DFT results

According to HSE, Cu2TlAlSe4 (I-42m) has a theoretical band gap Eg of 0.40 eV.

At the r2SCAN+rVV10 level, MoSnSSe3 (Cm) shows a density of 5.703 g/cc, a mean NN distance of 2.487 Å, an a-axis lattice constant of 13.33 Å, a unit-cell parameter b of 3.585 Å, a c-axis lattice parameter of 6.726 Å and a cell angle beta (conventional cell) of 118.8 deg.

According to GGA-PBEsol, MgScPt4Ga2 (Amm2) has a formation energy of -0.85 eV per atom.

According to PET-OMAD-S (machine-learned potential), Bi2YS4Cl (C2/m) has a bulk modulus B0 of 52 GPa.

At the PET-OMat-S (machine-learned potential) level, Nb7Ge (I4/mmm) (remark: without LO-TO splitting) shows a highest-frequency Γ mode without LO–TO splitting of 215 cm^-1.

According to HSE12, C14H8Se2 (P21/c) (at the lattice parameters of C14H8S2) has a theoretical lowest direct bandgap of 3.258 eV and a hole effective mass mh* harmonically averaged over directions of 3.615 m_0.

According to LC-ωPBE, KTlAu2I4 (I222) has a theoretical band gap Eg of 8.04 eV.

At the GGA-PBEsol level, Rb2CaBr2I2 (I4/mmm) shows a formation energy of -1.90 eV per atom.

At the N12 level, Ta6Pd7 (R-3m) shows a formation energy of -0.11 eV per atom.

At the GGA-PBEsol level, Ti2PtAl3 (P63/mmc) ((0001) plane strained biaxially by +1%) shows a mean atomic volume of 15.6 Å³ per atom.

According to rVV10, Sr4Ag3Ga (Pmm2) (remark: doubtful: it includes the strain energy of another functional's geometry) has a formation energy of -0.35 eV per atom.

At the HSE level, La5Nb2O12 (C2/m) (ε_[100] = +0.75%, uniaxial) shows an electronic density of states near the Fermi level (within about 0.4 eV) of 0.077 states/eV per atom.